{"compound": "CdMgZn2Se4", "space_group": "#111", "method": "WC", "remark": "doubtful: it includes the strain energy of another functional's geometry", "energy relative to the composition-weighted average of CdZn3Se4 and CdMg3Se4 in their P-43m forms [meV per atom]": 6.379}